DFT results

Calculations on half-Heusler RuZrTe (temperature: 900, bands: hse06, carriers: holes, doping: 19) with strained cells' stresses (r2SCAN) yield a P-wave modulus (AMSET input) of 240 GPa.

With strained cells' stresses (r2SCAN+rVV10), we obtain for Sn<sub>3</sub>S<sub>4</sub> in C2/m, monoclinic a P-wave modulus (AMSET input) of 68 GPa.

Calculations on Ta<sub>2</sub>Au<sub>3</sub>Cu<sub>3</sub>Se<sub>8</sub> in C222, orthorhombic with strained cells' stresses (r2SCAN) yield a P-wave modulus (AMSET input) of 62 GPa.

With strained cells' stresses (r2SCAN+U), we obtain for CsCu3O2 in P-3m1 (temperature: 900, bands: hse06, carriers: electrons, doping: 19) a P-wave modulus (AMSET input) of 36 GPa.

Calculations on TiFeRhAl in F-43m (temperature: 300, bands: hse06, carriers: electrons, doping: 19) with strained cells' stresses (r2SCAN) yield a P-wave modulus (AMSET input) of 392 GPa.

Calculations on CdGe<sub>7</sub>Te<sub>8</sub> in R3m, rhombohedral (temperature: 600, bands: hse06, carriers: holes, doping: 19) with strained cells' stresses (r2SCAN+rVV10) yield a P-wave modulus (AMSET input) of 67 GPa.

With strained cells' stresses (r2SCAN), we obtain for ordered AgIn<sub>0.5</sub>Ga<sub>0.5</sub>Te<sub>1.5</sub>Se<sub>0.5</sub> in P1, triclinic (temperature: 900, bands: hse06, carriers: holes, doping: 19) a P-wave modulus (AMSET input) of 67 GPa.

With strained cells' stresses (r2SCAN+rVV10), we obtain for SnMgAg<sub>2</sub>Te<sub>4</sub> in I-4, tetragonal (temperature: 900, carriers: electrons, doping: 19) a P-wave modulus (AMSET input) of 59 GPa.

Calculations on CdAg<sub>2</sub>SiTe<sub>4</sub> in I-42m, tetragonal (temperature: 600, bands: hse06, carriers: electrons, doping: 19) with strained cells' stresses (r2SCAN+rVV10) yield a P-wave modulus (AMSET input) of 66 GPa.

With strained cells' stresses (r2SCAN), we obtain for ordered Sn<sub>0.5</sub>Ge<sub>0.5</sub>Te in Cm, monoclinic (temperature: 900, bands: hse06, carriers: electrons, doping: 19) a P-wave modulus (AMSET input) of 57 GPa.